Calculated properties

r2SCAN+rVV10 run on Lu2YScC3 in P222_1 finished: magnetic moment per atom = 0.00 μB/atom
r2SCAN+U, scaled to measurement run on ZnBeSc(PO4)F4 in I-4m2 finished: r²SCAN+U emission energy Eem of Mn²⁺ = 2.50 eV